First-principles data

HSE gives substitutional N on an O site with added H near the amorphous HfO₂/amorphous In₂O₃ interface (5.5 Å deep in a-In₂O₃, measured from interface 1) (remark: one site in one model; a metastable level; the glass itself may hold the carrier; the passivant doesn't stay bonded at the defect; its depth differs with its charge; this method missed its lab check) a transition level above valence band of amorphous In2O3 (+1/0) of 1.32 eV. r2SCAN-D4/SMD//B3LYP-D4 predicts that Zn–Te bond cleavage in Zn(OH)(H₂O)₂-TeH (a cluster model of ZnTe) by OH⁻ in aqueous solution (explicit solvation by 3 extra waters, 1 molar etchant, hydrolytic mechanism) (remark: this method missed its lab check; the metal has fewer neighbors than in many solids, so may react far more easily than its film; the metal may hold too few waters; ωB97M-V's barriers on metals are below measured ones) has a Gibbs energy barrier at 25 °C (largest rise from the reactants or any minimum reached first) of 43.2 kJ/mol and a log10 of the Eyring rate per bond in s⁻¹ (25 °C, 1 mol/L of etchant) of 5.2. LAK on r2SCAN geometries predicts that a Zn atom (neighbours O at 1.92, 2.00, 2.01 and 2.02 Å; nearest metal Zn at 2.92 Å; 3.98 Å from the defect) at an O vacancy with one H 2.9 Å away (charge 0; as H on metal; the missing O was bonded to 3 In and 1 Ga; the metals nearest to the vacant site are In at 1.8 Å, In at 2.2 Å, Ga at 2.2 Å, In at 3.4 Å and In at 3.6 Å) in amorphous InGaZnO₄ (a-InGaZnO₄) (remark: a learned potential made the glass; it may ionize in a larger cell; this form is never the stable one in HSE06) has a net s spin on the atom (in its PAW sphere) of 0.003 electrons, a net p spin on the atom (in its PAW sphere) of 0.002 electrons and a net d spin on the atom (in its PAW sphere) of 0.001 electrons. RPBE//r2SCAN+rVV10 predicts that the reaction Si-H* + Si(NMe2)4 → Si-Si(NMe2)3* + HNMe2 (ligand exchange on a hydrogen-ended surface) on Si(100)-(2×1):H (one H per dimer atom) (1.18 nm² supercell) (remark: not checked against measurements) has an adsorption energy before reaction (negative if bound) of 0.44 eV, a reaction energy (from the separated reactants to the separated products) of 0.92 eV, a reaction energy (from the separated reactants to the adsorbed products, before desorption) of 1.16 eV and a desorption energy of the gaseous product of -0.23 eV. HSE gives vacant Ga site near the interface of pseudomorphic Al₀.₂₅Ga₀.₇₅N on GaN(0001) (3.5 Å into Al₀.₂₅Ga₀.₇₅N from interface 2, N-face GaN (000-1) / Al₀.₂₅Ga₀.₇₅N, 4-fold N coordination) (remark: one site in one model; the defect moves or rebonds away from this site; includes a wider rearrangement of the stack; this method missed its lab check) a vertical level above valence band of GaN (charge +4 to +3) of 0.73 eV, a relaxation energy after the vertical transition (charge +4 to +3) of 0.73 eV and a mass-weighted displacement ΔQ between the charge states (+4/+3) of 2.0 amu^½ Å. HSE06 on r2SCAN geometries gives a Ga atom (bonded to 5 O; 3.27 Å from the defect) at interstitial H (charge -1; as H on metal; nearest metals Ga at 1.6 Å, In at 2.3 Å, Ga at 3.0 Å, In at 3.1 Å and Ga at 3.2 Å) in amorphous indium-gallium oxide (1:5 In:Ga) (remark: such values missed their lab check; a learned potential made the glass; usually not the lowest form at this charge; the sign means little, as η is near 1) a quadrupole coupling C_Q of ⁷¹Ga of 10.7 MHz. harmonic transition-state theory on RPBE//rev-vdW-DF2 gives the reaction Ru(CH2CHCH2)2(cod)* → Ru(CH2CHCH2)(cod)* + CH2CHCH2* on Ru(0001) precovered with 7.5 NH per nm² (1.59 nm² cell, cod: 1,5-cyclooctadiene) (remark: the layer has a lower arrangement that the search missed; may be too fast, as any rise to the separated fragments isn't counted; the reactant is unbound in this method, so this means little) a log10 of the forward rate constant in s⁻¹ (200 °C) of -3.9, a log10 of the forward rate constant in s⁻¹ (300 °C) of -0.9 and a log10 of the forward rate constant in s⁻¹ (400 °C) of 1.3. r2SCAN+rVV10//rev-vdW-DF2 gives Pt(PF3)4 adsorbed on Pt(111) (remark: the same calculation in rev-vdW-DF2 missed its lab check on binding energies) a harmonic free energy of adsorption at 10 Pa (200 °C) of 0.50 eV, a harmonic free energy of adsorption at 10 Pa (300 °C) of 0.77 eV and a harmonic free energy of adsorption at 10 Pa (400 °C) of 1.03 eV.